DFT results

compound & case & method & remark & s contribution to the local spin moment in the PAW sphere [electrons] & atomic p spin population (PAW sphere) [electrons] & n$_d$↑ − n$_d$↓ in the atom's PAW sphere [electrons] \\
\hline
amorphous InGaZnO4 of low density (5.53 g/cm³) & In atom (neighbours O at 2.09, 2.10, 2.10, 2.20 and 2.24 Å; nearest metal In at 3.12 Å; 5.58 Å from the defect) at an O vacancy with one H 2.6 Å away (charge 0; as H on metal; the missing O was bonded to 1 Ga and 3 Zn; the metals nearest to the vacant site are Ga at 2.0 Å, Zn at 2.3 Å, Zn at 2.6 Å, Zn at 2.8 Å and Zn at 3.3 Å) & HSE06 on r²SCAN geometries & a learned potential made the glass; the structure isn't a minimum in HSE06; it may ionize in a larger cell; this form is never the stable one in HSE06 & 0.003 & 0.001 & 0.000 \\